crystal	case	method	remark	result
H-terminated Si(110) (apart from the reaction site)	band of the symmetric Si-H stretch of SiH2 bonded to Cl and Si (one mode per cell) at the reacting site after the step SiH2Cl2(g) → SiH2Cl* + Cl* (at two bonded surface atoms (bare Si and bare Si)), cell covering 1.3 square nanometres	r²SCAN+rVV10	the product may have lower forms	harmonic vibrational frequency 2222 1/cm; Morse-estimated fundamental ν_01 2145 1/cm; harmonic wavenumber with deuterium substituted for hydrogen 1589 1/cm
amorphous SiO₂ with 4.1 OH/nm²	band of the antisymmetric N-C stretch of CH3 bonded to N (mixed with the rock of CH3 bonded to N; one mode per cell) at the reacting site before the step O-H* + O-Hf(C5H5)(NMe2)2* → (O)2Hf(C5H5)(NMe2)* + HNMe2 (earlier: HfCp(NMe2)3 binds at O-H and loses NMe2 as HNMe2), cell covering 1.5 square nanometres	PBEsol	such values missed their lab check in r2SCAN+rVV10; one small patch, and a learned potential made the glass	harmonic vibrational frequency 1165 1/cm